DFT results

When a Ga atom (bonded to 4 O; 3.51 Å from the defect) at interstitial H (charge -1; as H on metal; nearest metals Zn at 1.7 Å, In at 2.1 Å, Zn at 2.9 Å, In at 2.9 Å and Ga at 3.3 Å) in low-density a-InGaZnO4 (ρ = 4.75 g/cm³) is calculated with LAK on r²SCAN geometries (remark: such values missed their lab check; a learned potential made the glass; usually not the lowest form at this charge), the ⁷¹Ga QCC (C_Q) is 18.4 MHz.

When a C atom (in a molecule with no bond to the surface; bonded to N and 2 C) of intact adsorbed aniline on CH3-functionalized a-SiO2 with 4.1 Si-CH3 sites per nm² (coverage 0.69 per nm²) is calculated with HSE06 ΔSCF on r²SCAN+rVV10 geometries (remark: its lab check passed, but had no case like this; one small patch, and a learned potential made the glass), the carbon 1s ionisation energy referred to the adsorbate-free surface's vacuum level after calibration against a single measured line is 290.16 eV.

We ran r²SCAN+rVV10 on the band of the O-H stretch of hydrogen-bonded OH bonded to two Al (the 2nd highest in wavenumber of 3 such; 3 modes per cell) at the reacting site after the step O-H* + MoF6 → O-MoF5* + HF on (0001)-oriented α-Al2O3 with a hydroxylated surface (15.3 bridging OH sites/nm²) (1.4 nm² cell) (remark: not checked against measurements; the product may have lower forms) and found that its integrated IR absorption intensity per cell, polarised along the surface normal is 70 km/mol.

We ran r²SCAN + Landauer transport on the Σ7 (111) twist grain boundary in fcc Ag (remark: this method missed its lab check) and found that its Sharvin-corrected specific resistance is 0.0883 fΩ m², its average reflection probability R is 7.10 % and its Landauer conductance per unit area is 0.8043 ×10¹⁵ S/m².

When a Ga atom (bonded to 5 O; 3.44 Å from the defect) at an O vacancy holding one H (charge +1; as H on metal; the missing O was bonded to 3 In and 1 Zn; nearest metals In at 2.0 Å, In at 2.2 Å, Zn at 2.3 Å, In at 2.4 Å and Zn at 3.2 Å) in amorphous phase of In-Ga-Zn-O with 4:1:1 cation stoichiometry is calculated with r²SCAN (remark: such values missed their lab check; a learned potential made the glass), the ⁷¹Ga QCC (C_Q) is 13.1 MHz and the η (EFG) is 0.85.

When the reaction SiH4(g) + H* → SiH3* + H2(g) (exchange with a surface group; the molecule's Si atom gives one of its own H atoms to the leaving group, and takes the surface's) at a surface Si atom on strained Si(001)-2x1:H (−3.0% in-plane, negative for compression) (2.22 nm² cell) is calculated with rev-vdW-DF2//r²SCAN+rVV10 (remark: not checked against measurements), the activation barrier relative to the adsorbed state is 2.24 eV, the relative energy of the transition state (zero = separated reactants) is 2.10 eV, the reverse reaction barrier relative to the adsorbed product state is 2.34 eV and the overall reaction barrier, maximum energy rise from any state to a subsequent state, including product desorption is 2.24 eV.

We ran ωB97X-D3(BJ) on the entrance-channel complex of the gas-phase Ta(CH3)3Cl2 + BH3 → TaH(CH3)3Cl + BH2Cl exchange reaction (singlet) and found that its Ta-Cl bond length (bond that breaks during the reaction) is 2.36 angstrom, its Mayer bond index of the Ta-Cl bond that the reaction cleaves is 1.13, its B-H bond length (bond that breaks during the reaction) is 1.27 angstrom, its Mayer bond index of the B-H bond that the reaction cleaves is 0.61, its distance between the Ta and H atoms that become bonded in the reaction is 1.96 angstrom and its bond order (Mayer) of the Ta–H bond formed on going from reactants to products is 0.36.

When the aqueous-phase hydrolysis of the Ti-O linkage by H3O⁺ in the Ti(OH)2F-OTi(OH)3 cluster representing TiO2 (3 further explicit waters, etchant at 1 mol/L, hydrolysis) is calculated with LC-ωPBE-D3(BJ)/SMD//B3LYP-D4 (remark: this method missed its lab check; includes the metal's uptake of water; the metal may hold too few waters; forms with a further bridge, which can be much lower, were left out), the G_rel of the reactant complex (RC) at 25 °C, with the infinitely separated reactants set to zero is 2.9 kJ/mol, the free energy change from the separate reactants to the Ti-O bond-breaking transition state at 25 °C is 35.4 kJ/mol and the product-complex free energy at 25 °C, referenced to the free reactants is 27.8 kJ/mol.

When the AgCl⁻ + C2H4⁺ ion-pair channel of gas-phase AgCl(C2H4) under electron impact is calculated with CCSD(T)//ωB97X-D3(BJ) (remark: not checked against measurements), the thermodynamic threshold energy at 0 K is 10.09 eV.

When a Cl atom (in Cl3Hf; bonded to Hf; Cl-Hf 2.35 Å; one of 2 alike) of the adsorbed product of the step O-H* + HfCl4 → O-HfCl3* + HCl on hydroxylated anatase TiO2(001), with 4.7 terminal OH per nm² (coverage 0.78 per nm²) is calculated with PBEsol ΔSCF on r²SCAN+rVV10 geometries (remark: not checked against measurements; the real surface's full reconstruction is left out; the product may have lower forms), the ΔEB(Cl 2p3/2) relative to Hf-bonded Cl in HfCl4 gas is -2.33 eV.

When zinc blende AlN doped with 8.33% La on the cation sites (stress-free, one quasi-random Al44La4N48 cell) is calculated with HSE06 on r²SCAN+rVV10 geometries (remark: not checked against measurements), the E − Ewz is 16.0 meV per formula unit.

When 2H-WSe2:V (P63/mmc, [V] = 3.2×10²⁰ cm⁻³, 2% of W sites) (bulk layered crystal, periodic array of neutral dopants, at the undoped r2SCAN+rVV10 lattice, no spin-orbit coupling) is calculated with r²SCAN on r²SCAN+rVV10 geometries (remark: not checked against measurements), the ratio of doped to pristine band group velocity at the Fermi level, with supercell folding corrected for is 0.94, the Fermi-surface spectral weight of the unfolded band is 77 %, the V contribution to the band at the Fermi level is 11 % and the host band weight on the substitution site before doping (at the Fermi surface) is 1.4 %.

We ran HISS on a substitutional S impurity at the O site (SO) in m-HfO2 (on the O site with 3 Hf neighbours at a mean 2.08 Å, net spin 0 μB at charge +6 and 1 μB at charge +5, in a metastable form at charge +5) (remark: it has rearranged away from the named sites; the same atoms are lower as another defect; one charge is never the lowest (negative U); an unsure charge correction; such values missed their lab check) and found that its E(q = +6, Req of q = +5) − E(q = +6, Req of q = +6) is 3.06 eV, its SHR in charge state +6, from the geometry of charge state +5 is 48, its effective phonon energy ħΩ in charge state +6, along the +6/+5 configuration coordinate is 62 meV, its E(q = +5, Req of q = +6) − E(q = +5, Req of q = +5) is 1.66 eV, its SHR in charge state +5, from the geometry of charge state +6 is 48 and its effective phonon energy ħΩ in charge state +5, along the +6/+5 configuration coordinate is 31 meV.

We ran r²SCAN+rVV10 on the reaction [C4H9O3P]H* + MoO2Cl2 → [C4H9O3P]MoOCl2(OH)* at a full inhibitor layer of butylphosphonic acid (bound by BuPO3H2 → PC4H10O3* + ½ H2; 5.9 per nm²) on clean (110) surface of molybdenum (1.54 nm² cell) (remark: not checked against measurements; a higher saddle may lie on the way) and found that its ΔETS (vs. separated reactants) is 1.85 eV.

When the reaction Zn* + 2 Cl* + Hacac(g) → Zn vacancy + ZnCl(acac)(g) + HCl(g) at a top Zn atom (originally bonded to 4 Cl) on exposed (100) plane of delta-phase ZnCl2 (1.82 nm² cell) is calculated with ωB97M-V//r²SCAN+rVV10 (remark: r2SCAN+rVV10 missed its lab check on which materials etch), the overall ΔE per removed atom is 2.58 eV.

When EtSH adsorbed on bare cubic TaN(100), distorted (coverage 0.65 per nm², intact) is calculated with rev-vdW-DF2 (remark: the same calculation in r2SCAN+rVV10 missed its lab check; the thin slab distorts; the surface is metastable, as it has a lower form), the adsorption energy, defined as E(adsorbate/surface) − E(surface) − E(free adsorbate) is -1.09 eV.